## Cu3PS4 (Pmn21)
PBEsol results
bulk modulus K: 94 GPa

## YRhGa3Ge (I4/mmm), (001) surface
r²SCAN results
surface energy: 0.87 J/m2

## monoclinic KLiO5Si2 (P2_1)
r²SCAN results
bulk modulus K: 46 GPa

## orthorhombic RaS3V (Cmc2_1)
r²SCAN results
remark: the magnetic order is undecided
largest site-resolved magnetic moment: 0.91 μ_B
magnetization: 0.10 T
energy gain of the FM state over the most stable alternative spin configuration: 0.0 meV per magnetic atom

## VMnCoGa (F-43m), no spin
r²SCAN results
theoretical density: 8.44 g cm⁻³
atomization energy per atom: 4.05 eV per atom

## rock-salt InTe
r²SCAN results
polarization contrast in reflectance at 532 nm: 0 points

## (221) cubic TcTi surface (Pm-3m)
r²SCAN results
work function: 4.04 eV

## Ca4PdO6 (R-3c)
r²SCAN results
theoretical density: 4.33 g cm⁻³
E_hull (compound itself excluded from the hull): -2 meV/atom
atomization energy per atom: 5.22 eV per atom